Computed values

thermal ALD of Ti5Si3 on Si/Ti-terminated Ti5Si3(0001) from Ti(CH3)2Cp2, then SiH3N(CH3)2 (doses: 10 Pa for 2 s then 100 Pa for 10 s, with 5 s purges) was studied in a mean-field microkinetic model on RPBE//rev-vdW-DF2 (worse than guessing on published processes) (remark: this model missed its lab check; the model has no sink for the precursor's carbon, so any that stays limits growth; no growth of Ti5Si3; that may be false, as this functional puts deposition too far uphill; not yet steady), where its net Si growth per cycle (200 °C) equals 0.060 atoms/nm² and its net Ti growth per cycle (200 °C) equals 0.00 atoms/nm².